Computed values

monoclinic Pt8Rh2Co (C2/m); r2SCAN; mean Bader basin volume (Co): 9.7 Å³; mean Bader basin volume (Rh): 13.5 Å³; mean Bader basin volume (Pt): 15.7 Å³
monoclinic ScAgCaTe3 (P21/m); r²SCAN+rVV10; mean Bader basin volume (Ag): 20.4 Å³; mean Bader basin volume (Ca): 15.1 Å³; mean Bader basin volume (Sc): 11.8 Å³; mean Bader basin volume (Te): 39.6 Å³
tetragonal Pt15Mn4Ti (P4/mmm); r2SCAN; mean Bader basin volume (Ti): 8.6 Å³; mean Bader basin volume (Mn): 9.6 Å³; mean Bader basin volume (Pt): 16.8 Å³
monoclinic Ca2(C2O4)Cl2·2H2O (C2/m); r2SCAN; mean Bader basin volume (Ca): 12.1 Å³; mean Bader basin volume (H): 1.9 Å³; mean Bader basin volume (C): 4.6 Å³; mean Bader basin volume (O): 14.8 Å³; mean Bader basin volume (Cl): 29.3 Å³
monoclinic PdRhBa6 (C2/m); r²SCAN+rVV10; mean Bader basin volume (Ba): 49.6 Å³; mean Bader basin volume (Rh): 42.9 Å³; mean Bader basin volume (Pd): 44.0 Å³
Al2Te3 (Cc); r²SCAN+rVV10; mean Bader basin volume (Al): 8.6 Å³; mean Bader basin volume (Te): 47.4 Å³
monoclinic Zr3CrIn3S8 (P21/m); r2SCAN; mean Bader basin volume (In): 29.4 Å³; mean Bader basin volume (Cr): 10.0 Å³; mean Bader basin volume (Zr): 12.8 Å³; mean Bader basin volume (S): 26.8 Å³
tetragonal ZnMn2V (P4/mmm); r2SCAN; mean Bader basin volume (V): 12.4 Å³; mean Bader basin volume (Mn): 13.9 Å³; mean Bader basin volume (Zn): 14.7 Å³